DFT results

Formula; Space group; System; Method; Remark; Result
GaSb; F-43m, cubic; Sb recoil, 14.3 eV PKA bonded to 4 Ga, 144-atom supercell, 0 K, recoil along [0.75 0.4 1], 54° from the direction to a bonded neighbor, impact parameter 1.4 Å relative to the Sb atom 4.1 Å ahead, single trajectory; r2SCAN molecular dynamics; -; "number of gallium vacancies remaining 1; number of antimony vacancies remaining 0.00; total number of atoms left in interstitial, off-lattice or antisite positions 2; number of atoms relocated to another lattice site of their own species 0.00; final distance of the primary recoil atom from its original lattice site 5.1 angstrom"
isolated Ta adatom at the B-type step (triangular microfacet) on Hf(0001); -; -; transition-state theory on RPBE with PBEsol's prefactor; "the same calculation in r2SCAN+rVV10 missed its lab check on barriers; the adatom is metastable, as it's lower once it enters or rearranges the surface; only a scale, as the barrier is under 3 kT"; "hop frequency per pathway along the bottom of the step at 250 °C 1e+11 s⁻¹; hop frequency per pathway along the bottom of the step at 400 °C 2e+11 s⁻¹"
outward migration of H at the Si-terminated (011) surface of MnP-type RhSi; -; axes b < a < c, outward move of the weakest-bound H from an adlayer of 10.1 atoms/nm² (8 per cell), from its most stable site no more than 2.15 Å below the surface to the most stable surface site, other H atoms left on the surface; BEEF-vdW on rescaled rev-vdW-DF2 geometries; not checked against measurements; ZPE-uncorrected overall barrier 0.09 eV
fluorinated (-111) face of monoclinic-phase HfO2 carrying 18.3 fluorine atoms per square nanometer; -; intact adsorbed H2S, surface coverage 0.76 nm⁻²; r2SCAN on r2SCAN+rVV10 geometries; "the surface is metastable, as it has a lower form; a bond of the surface opens"; adsorbate-induced vacuum level shift relative to the adsorbate-free surface -0.30 eV